DFT results

| Crystal | Symmetry | Case | Functional | Result |
|---|---|---|---|---|
| pyrochlore Sc2Si2O7 | Fd-3m | electron carriers | HSE06 with spin–orbit coupling | Seebeck coefficient at 300 K and a carrier concentration of 1e+18 cm⁻³ -748 μV K⁻¹; Seebeck coefficient at 300 K and a carrier concentration of 1e+19 cm⁻³ -549 μV K⁻¹; Seebeck coefficient at 300 K and a carrier concentration of 1e+20 cm⁻³ -353 μV K⁻¹; Seebeck coefficient at 300 K and a carrier concentration of 1e+21 cm⁻³ -172 μV K⁻¹ |
| MgMn3Te4 | P-4m2 | temperature: 300 K | r2SCAN+rVV10 | third-order anharmonic force in classically sampled thermal configurations as a percent of the harmonic force 25; Γ_4ph as a percentage of Γ_total for heat-carrying phonons 38; coherences' conductivity κC as a percentage of total lattice thermal conductivity 1 |